Computed values

amorphous mixed oxide of indium, gallium and zinc in the atomic proportions 2:1:3, Zn atom (bonded to 4 O; 3.23 Å from the defect) at an O vacancy holding one H (charge -1; as H on metal; the missing O was bonded to 1 In and 2 Zn; nearest metals Zn at 1.2 Å, In at 1.8 Å, Zn at 2.0 Å, Zn at 3.2 Å and Zn at 3.3 Å) by LAK on r²SCAN geometries (remark: such values missed their lab check; a learned potential made the glass; it may ionize in a larger cell; metals trap two of the electrons, and in HSE06 such forms are almost never as stable as charge +1; the sign means little, as η is near 1) → C_Q(⁶⁷Zn) 10.9 MHz
amorphous mixed oxide of indium, gallium and zinc in the atomic proportions 10:1:1, Zn atom (bonded to 4 O at 1.89 to 1.96 Å), quenched sample no. 6, free of defects by LAK on r²SCAN geometries (remark: such values missed their lab check; a learned potential made the glass; the sign means little, as η is near 1) → C_Q(⁶⁷Zn) 20.3 MHz
amorphous mixed oxide of indium, gallium and zinc in the atomic proportions 5:1:6, Zn atom (neighbours O at 1.92, 1.97, 1.97 and 2.04 Å; nearest metal Zn at 2.67 Å; 3.81 Å from the defect) at interstitial H (charge +1; as a hydroxyl; nearest metals Ga at 2.4 Å, In at 2.6 Å, Zn at 2.9 Å, In at 3.1 Å and In at 3.2 Å) by LAK on r²SCAN geometries (remark: such values missed their lab check; a learned potential made the glass) → C_Q(⁶⁷Zn) 22.8 MHz, quadrupolar asymmetry parameter ηQ 0.70
a-GaZnO (Ga:Zn = 1:2), Zn atom (bonded to 4 O; to 5 O without the defect; 2.71 Å from the defect) at an O vacancy holding one H (charge -1; as H on metal; the missing O was bonded to 4 Zn; nearest metals Zn at 1.7 Å, Zn at 2.0 Å, Zn at 2.3 Å, Zn at 2.7 Å and Zn at 3.3 Å) by LAK on r²SCAN geometries (remark: such values missed their lab check; a learned potential made the glass; it may ionize in a larger cell; metals trap two of the electrons, and in HSE06 such forms are almost never as stable as charge +1; includes a lasting rearrangement of the glass) → C_Q(⁶⁷Zn) 27.3 MHz
amorphous mixed oxide of indium, gallium and zinc in the atomic proportions 1:1:2, Zn atom (bonded to 4 O; 3.05 Å from the defect) at an O vacancy (charge +2; the missing O was bonded to 1 Ga and 3 Zn; nearest metals Zn at 1.7 Å, Zn at 2.4 Å, Ga at 2.4 Å, Zn at 3.0 Å and Ga at 3.3 Å) by HSE06 on r²SCAN geometries (remark: such values missed their lab check; a learned potential made the glass; includes a lasting rearrangement of the glass) → C_Q(⁶⁷Zn) 28.5 MHz
amorphous Ga-Zn oxide (Ga:Zn = 1:5), Zn atom (bonded to 4 O; 3.43 Å from the defect) at an O vacancy (charge 0; the missing O was bonded to 1 Ga and 2 Zn; nearest metals Zn at 1.6 Å, Zn at 1.6 Å, Ga at 1.6 Å, Zn at 3.2 Å and Zn at 3.4 Å) by LAK on r²SCAN geometries (remark: such values missed their lab check; a learned potential made the glass) → C_Q(⁶⁷Zn) 22.2 MHz
amorphous mixed oxide of indium, gallium and zinc in the atomic proportions 1:4:1, Zn atom (bonded to 4 O at 1.96 to 2.00 Å) (the higher in coupling of 2 such), quenched sample no. 3, free of defects by r²SCAN with semicore states (remark: such values missed their lab check; a learned potential made the glass) → C_Q(⁶⁷Zn) 20.2 MHz
amorphous mixed oxide of indium, gallium and zinc in the atomic proportions 1:1:4, Zn atom (bonded to 4 O; 3.12 Å from the defect) at interstitial H (charge +1; as a hydroxyl; nearest metals Zn at 2.3 Å, Ga at 2.6 Å, Ga at 2.7 Å, In at 2.9 Å and Zn at 2.9 Å) by r2SCAN meta-GGA (remark: such values missed their lab check; a learned potential made the glass) → C_Q(⁶⁷Zn) -17.3 MHz, quadrupolar asymmetry parameter ηQ 0.76
amorphous mixed oxide of indium, gallium and zinc in the atomic proportions 3:1:1, Zn atom (bonded to 5 O; 3.93 Å from the defect) at interstitial H (charge -1; as H on metal; nearest metals In at 1.8 Å, In at 2.3 Å, In at 2.7 Å, In at 3.0 Å and Ga at 3.2 Å) by r2SCAN meta-GGA (remark: such values missed their lab check; a learned potential made the glass; usually not the lowest form at this charge) → C_Q(⁶⁷Zn) -24.5 MHz, quadrupolar asymmetry parameter ηQ 0.58
a-InZnO (In:Zn = 1:5), Zn atom (bonded to 5 O; 2.77 Å from the defect) at interstitial H (charge +1; as a hydroxyl; nearest metals In at 2.5 Å, Zn at 2.5 Å, Zn at 2.6 Å, Zn at 2.8 Å and Zn at 2.8 Å) by LAK on r²SCAN geometries (remark: such values missed their lab check; a learned potential made the glass; includes a lasting rearrangement of the glass) → C_Q(⁶⁷Zn) 8.6 MHz
InGaZnO4 (amorphous, low density, 5.24 g/cm³), Zn atom (bonded to 5 O; 3.82 Å from the defect) at an O vacancy with one H 3.9 Å away (charge -1; as H on metal; the missing O was bonded to 2 In and 1 Ga; the metals nearest to the vacant site are In at 1.6 Å, In at 2.0 Å, In at 2.9 Å, In at 3.5 Å and Ga at 3.5 Å) by HSE06 on r²SCAN geometries (remark: such values missed their lab check; a learned potential made the glass; metals trap two of the electrons, and in HSE06 such forms are almost never as stable as charge +1) → C_Q(⁶⁷Zn) 8.9 MHz
amorphous mixed oxide of indium, gallium and zinc in the atomic proportions 3:1:2, Zn atom (bonded to 4 O; 3.93 Å from the defect) at interstitial H (charge +1; as a hydroxyl; nearest metals In at 2.4 Å, In at 2.4 Å, Ga at 2.4 Å, Zn at 2.6 Å and Zn at 3.2 Å) by LAK on r²SCAN geometries (remark: such values missed their lab check; a learned potential made the glass) → C_Q(⁶⁷Zn) -16.4 MHz
a-InZnO (In:Zn = 1:2), Zn atom (neighbours O at 1.94, 2.02 and 2.03 Å; H at 1.64 Å; nearest metal Zn at 2.62 Å; 1.64 Å from the defect) at an O vacancy with one H 3.9 Å away (charge -1; as H on metal; the missing O was bonded to 1 In and 3 Zn; the metals nearest to the vacant site are In at 1.7 Å, Zn at 1.8 Å, In at 2.4 Å, In at 2.5 Å and Zn at 3.2 Å) by HSE06 on r²SCAN geometries (remark: such values missed their lab check; a learned potential made the glass; it may ionize in a larger cell; metals trap two of the electrons, and in HSE06 such forms are almost never as stable as charge +1; includes a lasting rearrangement of the glass) → C_Q(⁶⁷Zn) -17.6 MHz, quadrupolar asymmetry parameter ηQ 0.85
amorphous Ga-Zn oxide (Ga:Zn = 1:1), Zn atom (bonded to 5 O at 1.92 to 2.32 Å), defect-free, quenched sample 4 by r²SCAN with semicore states (remark: such values missed their lab check; a learned potential made the glass; the sign means little, as η is near 1) → C_Q(⁶⁷Zn) -20.1 MHz
a-GaZnO (Ga:Zn = 2:1), Zn atom (bonded to 3 O; to 4 O without the defect; 2.46 Å from the defect) at an O vacancy holding one H (charge +1; as H on metal; the missing O was bonded to 2 Ga and 2 Zn; nearest metals Ga at 1.7 Å, Ga at 2.2 Å, Zn at 2.5 Å, Zn at 2.5 Å and Zn at 2.9 Å) by HSE06 on r²SCAN geometries (remark: such values missed their lab check; a learned potential made the glass) → C_Q(⁶⁷Zn) 54.8 MHz
amorphous mixed oxide of indium, gallium and zinc in the atomic proportions 1:3:6, Zn atom (bonded to 4 O at 1.92 to 2.05 Å), quenched sample no. 5, free of defects by r²SCAN with semicore states (remark: such values missed their lab check; a learned potential made the glass) → C_Q(⁶⁷Zn) 29.1 MHz
a-InZnO (In:Zn = 2:1), Zn atom (bonded to 4 O; 3.48 Å from the defect) at an O vacancy (charge +2; the missing O was bonded to 4 In; nearest metals In at 2.4 Å, In at 2.5 Å, In at 2.5 Å, In at 2.7 Å and Zn at 3.5 Å) by r2SCAN meta-GGA (remark: such values missed their lab check; a learned potential made the glass) → C_Q(⁶⁷Zn) 28.9 MHz, quadrupolar asymmetry parameter ηQ 0.17
a-GaZnO (Ga:Zn = 5:1), Zn atom (with a share of the trapped electrons; neighbours O at 1.96, 2.01 and 2.04 Å; nearest metal Ga at 2.54 Å; 2.29 Å from the defect) at interstitial H (charge -1; as a hydroxyl; nearest metals Zn at 2.3 Å, Ga at 2.3 Å, Ga at 2.4 Å, Ga at 2.7 Å and Ga at 3.0 Å) by r2SCAN meta-GGA (remark: such values missed their lab check; a learned potential made the glass; metals trap two of the electrons; includes a lasting rearrangement of the glass; the sign means little, as η is near 1) → C_Q(⁶⁷Zn) 16.6 MHz, quadrupolar asymmetry parameter ηQ 1
amorphous mixed oxide of indium, gallium and zinc in the atomic proportions 1:3:2, Zn atom (bonded to 4 O; 3.37 Å from the defect) at an O vacancy holding one H (charge +1; as H on metal; the missing O was bonded to 2 Ga and 2 Zn; nearest metals Zn at 1.7 Å, Ga at 1.9 Å, Ga at 2.3 Å, Zn at 2.4 Å and Ga at 3.4 Å) by HSE06 on r²SCAN geometries (remark: such values missed their lab check; a learned potential made the glass; the sign means little, as η is near 1) → C_Q(⁶⁷Zn) -25.7 MHz
a-InZnO (In:Zn = 1:1), Zn atom (bonded to 6 O; 3.74 Å from the defect) at an O vacancy with one H 2.3 Å away (charge -1; as H on metal; the missing O was bonded to 1 In and 3 Zn; the metals nearest to the vacant site are In at 1.9 Å, Zn at 2.0 Å, Zn at 2.2 Å, Zn at 2.2 Å and In at 3.0 Å) by r2SCAN meta-GGA (remark: such values missed their lab check; a learned potential made the glass; it may ionize in a larger cell; metals trap two of the electrons, and in HSE06 such forms are almost never as stable as charge +1) → C_Q(⁶⁷Zn) 10.8 MHz, quadrupolar asymmetry parameter ηQ 0.49
amorphous mixed oxide of indium, gallium and zinc in the atomic proportions 2:3:1, Zn atom (bonded to 4 O; 3.51 Å from the defect) at an O vacancy holding one H (charge -1; as H on metal; the missing O was bonded to 1 In, 2 Ga and 1 Zn; nearest metals Ga at 1.6 Å, Ga at 1.8 Å, Zn at 2.5 Å, In at 2.8 Å and Ga at 3.3 Å) by HSE06 on r²SCAN geometries (remark: such values missed their lab check; a learned potential made the glass; metals trap two of the electrons, and in HSE06 such forms are almost never as stable as charge +1) → C_Q(⁶⁷Zn) -20.8 MHz
a-InZnO (In:Zn = 5:1), Zn atom (bonded to 4 O at 1.97 to 2.09 Å), quenched sample no. 3, free of defects by r²SCAN with semicore states (remark: such values missed their lab check; a learned potential made the glass) → C_Q(⁶⁷Zn) -23.7 MHz
a-InZnO (In:Zn = 1:3), Zn atom (bonded to 4 O; 3.08 Å from the defect) at interstitial H (charge +1; as a hydroxyl; nearest metals Zn at 2.3 Å, Zn at 2.5 Å, In at 2.8 Å, In at 2.8 Å and In at 3.0 Å) by HSE06 on r²SCAN geometries (remark: such values missed their lab check; a learned potential made the glass; includes a lasting rearrangement of the glass; the sign means little, as η is near 1) → C_Q(⁶⁷Zn) 35.3 MHz
amorphous mixed oxide of indium, gallium and zinc in the atomic proportions 2:1:2, Zn atom (bonded to 4 O; 3.78 Å from the defect) at an O vacancy (charge +2; the missing O was bonded to 2 In and 1 Zn; nearest metals In at 2.3 Å, Zn at 2.6 Å, Zn at 2.8 Å, In at 2.9 Å and Zn at 3.2 Å) by r2SCAN meta-GGA (remark: such values missed their lab check; a learned potential made the glass) → C_Q(⁶⁷Zn) 30.3 MHz, quadrupolar asymmetry parameter ηQ 0.15